DFT results

SiH3N(CH3)2 on the Si-terminated CoSi2(111) surface bearing 3.4 acetylacetonate ligands per nm², 1.49 nm² cell, acac: acetylacetonate by rev-vdW-DF2 (remark: this method missed its lab check on clean surfaces; the surface itself rearranges; the layer rearranges into a lower form than its reference; an adsorbed state may be short-lived; it may split as it lands; the layer has a lower arrangement that the search missed; the clean surface's cell may differ in width; it binds differently on the clean surface) => change in adsorption energy from the clean surface (positive if weaker) 0.68 eV
*HCOOH → *COOH + *H on PF3*-precovered Rh(111), 3.0 PF3* nm⁻², 1.01 nm² cell by RPBE//rev-vdW-DF2 (remark: not checked against measurements) => reaction energy (each species adsorbed separately) -0.41 eV
(111)-oriented polar orthorhombic ZrO2 (space group Pca2_1) between short-circuited (0001)-oriented ruthenium electrodes, 6 cation planes thick, hcp Ru strained to fit the film, abrupt single-domain model, polarization counted from cubic fluorite, with 1/2 O removed for each outermost cation at its top interface, polarized toward the top interface by PBEsol on r²SCAN+rVV10 geometries (remark: not checked against measurements; includes any change in the interface's reconstruction) => energy change from the stoichiometric interface (relative to O2 at 0 K, uncorrected) 3.47 eV per O removed
gallium(III) nitride, N-site S paired with a Ga vacancy, charge -1, spin 1/2, about C1 symmetry, nucleus: Ga with 4 N at 1.92 to 1.95 Å, 1.94 Å from the atom with the most spin by PBEsol on HSE06 geometries (remark: the isotropic part lacks core polarization) => isotropic ⁶⁹Ga hyperfine coupling a -73.2 MHz, axial ⁶⁹Ga hyperfine coupling b (A∥ = a + 2b) 3.11 MHz
vanadium mononitride (P-6m2, no. 187), N-site Ge by PBEsol on r²SCAN geometries (remark: not checked against measurements) => solution energy (against bulk Ge and N2) 7.71 eV
clean InN(000-1) surface with indium adatoms in a (2×2) arrangement, reaction Al(CH3)3(g) → Al(CH3)2* + CH3* (dissociative adsorption; Al(CH3)2 goes to the N rest atom and CH3 to the In adatom) at an adatom and the nearest rest atom (bare In and bare N), 1.30 nm² cell by rev-vdW-DF2//r²SCAN+rVV10 (remark: not checked against measurements) => adsorption energy before reaction (negative if bound) -2.44 eV, reaction energy (from the separated reactants to the product) -3.22 eV
amorphous In-Ga oxide (In:Ga = 3:1), In atom (bonded to 6 O; to 5 O without the defect; 2.88 Å from the defect) at interstitial H (charge +1; as a hydroxyl; nearest metals In at 2.5 Å, In at 2.7 Å, In at 2.9 Å, In at 3.2 Å and In at 3.3 Å) by r2SCAN meta-GGA (remark: such values missed their lab check, which had only other elements; a learned potential made the glass; the sign means little, as η is near 1) => quadrupole coupling C_Q of ¹¹⁵In 196 MHz, field-gradient asymmetry η 0.90
(101) surface of α-cristobalite SiO2 with a single-silanol density of 4.9 nm⁻², etch step (*NH)SiF2(CH3) + HF(g) + H2O(g) → *NH2 + H2O(g) + SiF3(CH3)(g) (HF breaking the last Si-N back bond, with H2O as the proton's relay), 1.63 nm² cell by RPBE//r²SCAN+rVV10 (remark: not checked against measurements) => co-adsorption energy of both molecules before reaction (negative if bound) -0.76 eV, reaction energy (from the separated reactants to the separated products) -0.85 eV, reaction energy (from the separated reactants to the separated products, at the best site found) -0.89 eV, reaction energy (from the separated reactants to the adsorbed products, before desorption) -0.91 eV, desorption energy of both gaseous products 0.06 eV
polar orthorhombic (Pca21) HfO2 with Gd on 6.25% of the cation sites and compensating vacancies on 1.56% of the O sites, clamped to the polar phase's (111) plane at -2% biaxial strain, in its own lowest orientation, one quasi-random Hf30Gd2O63 cell by r²SCAN+rVV10 => volume per cation site 32.85 Å³, mean in-plane stress (positive if tensile) -8.1 GPa
vanadium aluminium carbide (P63/mmc, no. 194), MAX-phase structure, in tension along [0001], other stresses relaxed by r2SCAN meta-GGA (remark: this method missed its lab check) => ideal tensile strength (first peak of the true stress) 34.6 GPa, ratio of the ideal strength to the Young's modulus 0.117
ZB AlN containing 25% beryllium and 25% zirconium (cation basis), stress-free, one quasi-random Al24Be12Zr12N48 cell by HSE06 on r²SCAN+rVV10 geometries (remark: not checked against measurements) => energy relative to the rock salt phase -72.1 meV per formula unit
the gas-phase protolysis AlF3 + HBr → AlBrF2 + HF by transition-state theory with Eckart tunneling on ωB97M-V//ωB97X-D3(BJ) (remark: this method missed its lab check on rates; overstated, as the saddle lies below the reactants) => log10 of the reaction probability per collision (100 °C, high-pressure limit) -3.0, log10 of the reaction probability per collision (200 °C, high-pressure limit) -2.3, log10 of the reaction probability per collision (300 °C, high-pressure limit) -2.1, log10 of the reaction probability per collision (400 °C, high-pressure limit) -2.2